Simulation summary

compound; symmetry; case; experiment; theory; calculated band gap [eV]
Ni2Si; Pnma; -; band gap 0 eV (metallic, no gap); DFT-HSE06; 0.00
TlSeO2F; P2_1/m; in the unit cell of KSeO2F; -; DFT-HSE06; 3.48
Ga3AlPAs3; Pmm2; -; -; GW (G₀W₀@HSE06); 2.07
Ti4IrNiAl6; Imm2; -; -; optB88-vdW; 0.00
C11H8BrN3O; P-1; -; -; r²SCAN+rVV10; 2.44
CuFeBr2I2; P1; ε_biax = +2% in the (001) plane, all other strains zero; -; DFT-r2SCAN; 0.86
HfTa2VO8; C222; under 6 GPa; -; MS2; 0.00
CrPtF6; P-1; ferromagnetic configuration; -; DFT-HSE06; 2.98
UPt4Cu; F-43m; -; -; DFT-HSE06; 0.00
Mg3Cu4In; I4/mmm; -; -; DFT (LDA); 0.00
V2Te9; C2/c; -; -; HSE06+D3(BJ); 0.69
TaS2; Fmm2; -; -; HSE12; 0.00
Hg2SiTe4; I-42m; -; -; DD-r²SCANH; 1.44
Y2Ni2O7; Fd-3m; -; -; DFT-HSE06; 1.88
TiMo5Al2; P-4m2; -; -; SCAN; 0.00
MoNi5Al4; P4/mmm; +1% equibiaxial strain in (001); -; MS2; 0.00
InGaPAs; Pmm2; -; -; DFT-HSE06; 1.13
Pd4Ag2ZnCd; P4/mmm; -; -; DFT-HSE06; 0.00
Mg2ZrAu; I4/mmm; on the lattice of Mg2ZrCu; -; DFT-HSE06; 0.00
ScAgNiGa; P6_3mc; -; -; HSEsol; 0.00
Y2Pt5Si2; P4/mmm; -; -; DFT-HSE06; 0.00
Pb5TeSe4; C2/m; under 3 GPa; -; DFT (LDA); 0.18
GaVO4; Pnc2; -; -; DFT-r2SCAN; 2.31
SrMgSn2Se4; Imma; Imma-ordered, unlike-pair fraction 46%; -; DFT-HSE06; 1.17